- Ni$_{2}$CuAl$_{2}$ in C2/c: r2SCAN meta-GGA ε$_{2}$^inter(0.5 eV) 56, ε$_{2}$^inter(0.75 eV) 54, ε$_{2}$^inter(1 eV) 45, ε$_{2}$^inter(1.25 eV) 33, ε$_{2}$^inter(1.5 eV) 24, ε$_{2}$^inter(2 eV) 14
- Ca$_{2}$IrSi$_{3}$ in Fmmm: r2SCAN meta-GGA ε$_{2}$^inter(3 eV) 11, ε$_{2}$^inter(5 eV) 5.4
- BaIrSn in P2$_{1}$/c: r2SCAN meta-GGA ε$_{2}$^inter(0.5 eV) 46, ε$_{2}$^inter(0.75 eV) 29, ε$_{2}$^inter(1 eV) 21, ε$_{2}$^inter(1.25 eV) 14, ε$_{2}$^inter(1.5 eV) 14, ε$_{2}$^inter(2 eV) 12
- Pt12AgGa3 in P4/mmm: r2SCAN meta-GGA ε$_{2}$^inter(3 eV) 15, ε$_{2}$^inter(5 eV) 5.9